Calculated properties

Compound, Space group, Method, Remark, ΔE_mix vs. R-3m SrPb2Br6 and R-3m SrPb2I6 [meV atom⁻¹]
Pb4Sr2I5Br7, "Pm, no. 6", DFT (LDA), doubtful: it includes the strain energy of another functional's geometry, 7.117